formula, space group, functional, result
A15 Mo₃Ga (211), -, DFT (r2SCAN), work function φ 4.2 eV
HgCd₂Te₃ (33-1), No. 9, r²SCAN+rVV10, surface formation energy 0.3 J/m²